Calculated properties

| crystal | space group | system | method | remark | computed energy gap [eV] | expt. |
|---|---|---|---|---|---|---|
| ZnSnSb2 | I-42d | +1.5% uniaxial strain along [100] | DFT (r2SCAN) | doubtful: the gap is so narrow that the bands may be crossed or inverted | 0.11 | unstrained ZnSnSb2 (chalcopyrite, I-42d): band gap 0.4 eV |
| Eu4Sb2O | I4/mmm | - | PBEsol+SOC | - | 0.00 | - |
| MgCd3Se3Te | Pmm2 | - | PBEsol+D3(BJ) | - | 0.00 | - |
| trigonal Bi2O3 | P31c, #159 | - | hybrid DFT (HSE06) | - | 2.45 | Bi2O3 (phase not stated): band gap 2.8 eV (300 K, direct) |
| tetragonal MnCo5Al4 | P4/mmm, #123 | at 5 GPa | PBEsol+DMFT | - | 0.00 | - |
| Ca4BiTe2Br | Cccm | - | DFT (r2SCAN) | - | 0.75 | - |
| monoclinic C2H8CdI2N4Se2 | P21/c, #14 | - | SG4 | - | 2.97 | - |
| tetragonal PtPdSi | P4/nmm, #129 | - | DFT (r2SCAN) | - | 0.00 | - |
| Ca2YSbO6 | Fm-3m | - | evGW0@r²SCAN | - | 5.33 | - |
| orthorhombic AgInTeS | I212121, #24 | -1% uniaxial strain along [100] | HSE06@PBE | - | 1.03 | - |
| tetragonal Zr2CoPtCu2Ga2 | P-4m2, #115 | - | DFT (PBEsol) | - | 0.00 | - |
| tetragonal NbF4 | I4/mmm, #139 | +3% biaxial strain in the (001) plane, other dimensions held | r²SCAN+D3(BJ) | - | 0.00 | - |
| monoclinic PbZrO3 | P21/m, #11 | +2.4% uniaxial strain along [010] | hybrid DFT (HSE06) | - | 3.97 | - |
| C10H2CuF12O4 | P-1 | at 3 GPa | rVV10 | - | 1.06 | - |
| C18H22N2O4 | P-1 | - | r²SCAN+D3(BJ) | doubtful: the cell isn't fully relaxed | 4.13 | - |
| tetragonal Ti5Al11 | P4mm, #99 | +3.6% uniaxial strain along [110] | SCAN | - | 0.00 | - |
| Rb2TiWN4 | I-4 | +2% biaxial strain in the (001) plane | hybrid DFT (HSE06) | - | 2.64 | - |
| tetragonal PdCuAsO | P4/nmm, #129 | - | DFT (LDA) | - | 0.00 | - |
| monoclinic MgCu2In2S5 | Cc, #9 | - | hybrid DFT (HSE06) | - | 1.40 | - |
| trigonal InSb4Te7 | P-3m1, #164 | -0.8% biaxial strain in the (0001) plane | r²SCAN+D3(BJ) | - | 0.00 | - |
| tetragonal Cd4GeSTe4 | I4mm, #107 | - | HSE12 | - | 0.00 | - |
| PtMo2Se2Te4 | P-6m2 | -2% biaxial strain in the (0001) plane | hybrid DFT (HSE06) | - | 0.00 | - |
| trigonal Ni2RhAl3 | P3m1, #156 | - | AM05 | - | 0.00 | - |
| tetragonal LiCuBi2O2S2 | P-4m2, #115 | - | r²SCAN+D3(BJ) | - | 1.03 | - |
| tetragonal Ti2Cu3 | I4/mmm, #139 | +2.25% shear strain between [001] and [100] | hybrid DFT (HSE06) | - | 0.00 | - |
| SrCaZnP2 | Cmc21 | - | AM05 | - | 0.78 | - |
| hexagonal NiWP2 | P63/mmc, #194 | - | HSE12s | - | 0.00 | - |
| tetragonal Fe3Co3Pt2Ni2 | P4mm, #99 | - | TM | - | 0.00 | - |
| tetragonal Be8CoIrAl2 | P-4m2, #115 | at 3 GPa | DFT (r2SCAN) | - | 0.51 | - |
| Bi4Se3 | C2/m | - | DFT (r2SCAN) | - | 0.00 | - |
| tetragonal GdCoPb5 | P4/mmm, #123 | +2% biaxial strain in the (001) plane, other dimensions held | HISS | - | 0.00 | - |
| orthorhombic ordered Cd0.5Zn0.5Se0.875Te0.125 | Pmm2, #25 | - | evGW@r²SCAN | - | 1.66 | - |